First-principles data

α-quartz GeO2 (P3221), (0001) surface, 5.7 Å film by MACE-MPA-0 (machine-learned potential) -> surface energy per unit area 1.52 J/m²
Ni$_{4}$Pd$_{2}$Fe(100) surface (C2/m), 4.2-Å-thick slab by PET-OMat-S (machine-learned potential) -> surface energy per unit area 2.00 J/m²
HgSnNP (P3m1), (11-20) surface, 5.9 Å film by GGA-PBE -> surface energy per unit area 0.46 J/m²
Zn2SSe (P3m1), (11-20) surface, 7.8 Å film by PBE+D4 (remark: doubtful: it includes the strain energy of another functional's geometry) -> surface energy per unit area 0.51 J/m²
Hf3ZrTi2N6 (C2/m), (100) surface, 9.4 Å film by GGA-PBEsol -> surface energy per unit area 2.97 J/m²
Ruddlesden-Popper barium orthostannate(001) surface (I4/mmm), 13.2-Å-thick slab by PET-OMAD-S (machine-learned potential) -> surface energy per unit area 0.51 J/m²
alpha-Ta2C (P-3m1), (10-10) surface, 13.4 Å film by rev-vdW-DF2 (remark: doubtful: it includes the strain energy of another functional's geometry) -> surface energy per unit area 4.05 J/m²
calcium molybdate (CaMoO$_{4}$) (I4$_{1}$/a), (001) surface plane, 13.8-Å-thick slab by PET-OMat-S (machine-learned potential) -> surface energy per unit area 0.38 J/m²
Rb2S (Pnma), (010) surface, 10.1 Å film by RPBE (remark: doubtful: it includes the strain energy of another functional's geometry) -> surface energy per unit area 0.15 J/m²
Si3C2Ge (Imm2), (100) surface, 6.2 Å film by GGA-PBEsol -> surface energy per unit area 1.62 J/m²
stishovite (silica) (P4$_{2}$/mnm), (001) surface plane, 5.4-Å-thick slab by GGA-PBE (remark: doubtful: it includes the strain energy of another functional's geometry) -> surface energy per unit area 0.73 J/m²; vs measured: SiO2 (amorphous): mean surface energy 0.27 J/m² (surface enthalpy)
ThCr2Si2-type Co$_{2}$SrP$_{2}$(101) surface (I4/mmm), 10.6-Å-thick slab by GGA-PBE (remark: doubtful: it includes the strain energy of another functional's geometry) -> surface energy per unit area 1.08 J/m²
Mg$_{2}$PBr(11-20) surface (R3m), 8.5-Å-thick slab by PET-OMAD-S (machine-learned potential) -> surface energy per unit area 0.35 J/m²
LiAg3Pd2H4 (Amm2), (010) surface, 9.2 Å film by r²SCAN (remark: doubtful: it includes the strain energy of another functional's geometry) -> surface energy per unit area 0.66 J/m²
FeAsS (P21/c), (010) surface, 8.4 Å film by SevenNet-l3i5 (machine-learned potential) -> surface energy per unit area 1.02 J/m²
AlGa$_{2}$Sb$_{3}$(11-20) surface (P3m1), 8.8-Å-thick slab by GGA-PBE -> surface energy per unit area 0.47 J/m²
beta-AlGaO$_{3}$(100) surface (C2/m), 11.9-Å-thick slab by MACE-MPA-0 (machine-learned potential) -> surface energy per unit area 0.42 J/m²
ordered Hf$_{0.5}$Ti$_{0.5}$O$_{2}$(100) surface (P-42$_{1}$m), 4.8-Å-thick slab by GGA-PBEsol (remark: doubtful: it includes the strain energy of another functional's geometry) -> surface energy per unit area 1.10 J/m²
ordered Mg$_{0.5}$Zn$_{0.5}$Se(11-20) surface (R3m), 6.1-Å-thick slab by PBEsol+D3(BJ) (remark: doubtful: it includes the strain energy of another functional's geometry) -> surface energy per unit area 0.69 J/m²
Zn$_{4}$CdS$_{4}$Se(11-20) surface (R3m), 7.8-Å-thick slab by GGA-PBE (remark: doubtful: it includes the strain energy of another functional's geometry) -> surface energy per unit area 0.32 J/m²
Cd2ZnSTe2 (P3m1), (11-20) surface, 4.3 Å film by PET-MAD-S 1.6 (machine-learned potential) -> surface energy per unit area 0.26 J/m²
WTaSi$_{4}$(010) surface (Cmmm), 15.9-Å-thick slab by GGA-PBEsol -> surface energy per unit area 2.48 J/m²
Sn$_{2}$CuAu(010) surface (Imm2), 10.5-Å-thick slab by PET-OMat-S (machine-learned potential) -> surface energy per unit area 0.87 J/m²
B20 CoGe (P213), (001) surface, 6.9 Å film by SevenNet-0 (machine-learned potential) -> surface energy per unit area 0.97 J/m²